First-principles data

Ni$_4$PdPt$_3$ (P4/mmm, No. 123) by r²SCAN -> total magnetic moment per atom 0.6 μB per atom
ZrNi$_3$Si$_2$ (P6/mmm, No. 191) by r²SCAN -> total magnetic moment per atom 0.3 μB per atom
RbNpH$_2$Br$_8$ (P$\bar{1}$, No. 2) by r2SCAN+rVV10 -> total magnetic moment per atom 0.0 μB per atom
La5AgSi2 (I4/mcm) by r²SCAN -> total magnetic moment per atom 0.0 μB per atom
MnGaIBr$_4$ (P$\bar{1}$, No. 2) by r2SCAN+U+rVV10 -> total magnetic moment per atom 0.0 μB per atom
Tl2MnGaSe4 (I-4) by r2SCAN+rVV10 -> total magnetic moment per atom 0.0 μB per atom
Y$_3$AmV$_4$O$_{16}$ (C222, No. 21) by r²SCAN -> total magnetic moment per atom 0.2 μB per atom
TlEuI3 (Cmcm) by r2SCAN+rVV10 -> total magnetic moment per atom 1.4 μB per atom
CsCuF$_3$ (I4/mcm, No. 140) by r2SCAN+U -> total magnetic moment per atom 0.0 μB per atom
CaCo$_5$Si$_3$ (Cmcm, No. 63) by r²SCAN -> total magnetic moment per atom 0.6 μB per atom
Na$_3$USb$_3$Se$_8$ (R$\bar{3}$m, No. 166) by r2SCAN+rVV10 -> total magnetic moment per atom 0.0 μB per atom
Pb$_2$Np$_3$S$_8$ (C2/m, No. 12) by r2SCAN+rVV10 -> total magnetic moment per atom 0.0 μB per atom